* orthorhombic PtIrRuV (Pmmm, #47): r²SCAN EFG tensor eigenvalue V<sub>zz</sub> for Ir 5.03 ×10²¹ V/m², Ir quadrupolar asymmetry parameter η<sub>Q</sub> 0.54, abs(C<sub>Q</sub>) for Ir 99.3 MHz, Ir NQR frequency ν<sub>NQR</sub> (highest line) 52.0 MHz